Calculated properties

| formula | symmetry | method | result |
|---|---|---|---|
| C18H17BrO2S | P-1 | r²SCAN+rVV10 | magnitude of the Br quadrupole coupling constant 538 MHz; position of the highest-frequency peak in the bromine NQR spectrum 270 MHz |
| RbPuGe2Cl8 | P-1 | r²SCAN+U | Rb 4p PDOS per atom integrated over occupied states 6.0; Rb 4p-band center vs. VBM (occupied states) -9.84 eV; Pu 6d PDOS per atom integrated over occupied states 1.7; Pu 5f PDOS per atom integrated over occupied states 5.2; Pu 5f-band center vs. VBM (occupied states) -0.54 eV; Ge 4s PDOS per atom integrated over occupied states 1.9 |
| CsTlHI3 | Cmcm | r²SCAN+rVV10 | principal EFG component Vzz at the Cs site 4.46 ×10²¹ V/m²; cesium electric field gradient (EFG) asymmetry parameter 0.60; magnitude of the Cs quadrupole coupling constant 0.370 MHz; position of the highest-frequency peak in the cesium NQR spectrum 0.076 MHz; principal EFG component Vzz at the Tl site -19.4 ×10²¹ V/m²; thallium electric field gradient (EFG) asymmetry parameter 0.18 |
| LaHfNi10 intermetallic | Pmmm | r2SCAN meta-GGA | local magnetic moment on La -0.07 μ_B; local magnetic moment on Hf -0.09 μ_B |